{"compound": "Ga2PAs", "space_group": "C2", "method": "DFT-PBE", "avg. NN distance at the Ga site (4 neighbors) [Å]": 2.435}
{"compound": "CuGaF2Cl2", "space_group": "P4mm", "system": "using the CuInF2Cl2 cell parameters", "method": "PBE+D3(BJ)", "remark": "doubtful", "avg. NN distance at the Ga site (4 neighbors) [Å]": 1.947}
{"compound": "Ga5PAs3Sb", "space_group": "Cm", "method": "DFT-r2SCAN", "avg. NN distance at the Ga site (4 neighbors) [Å]": 2.477}
{"compound": "Ga4P2AsSb", "space_group": "Cm", "method": "DFT-PBEsol", "avg. NN distance at the Ga site (4 neighbors) [Å]": 2.453}
{"compound": "Ga6P4SbAs", "space_group": "Pm", "method": "DFT-PBEsol", "avg. NN distance at the Ga site (4 neighbors) [Å]": 2.421}
{"compound": "Ga5P4As", "space_group": "Cm", "method": "DFT-r2SCAN", "avg. NN distance at the Ga site (4 neighbors) [Å]": 2.379}
{"compound": "Mg3Zn3Ga4N8", "space_group": "C2", "method": "DFT-r2SCAN", "avg. NN distance at the Ga site (4 neighbors) [Å]": 1.978}
{"compound": "Ga8Te2Se3S3", "space_group": "Cm", "method": "r²SCAN+D3(BJ)", "avg. NN distance at the Ga site (4 neighbors) [Å]": 2.455}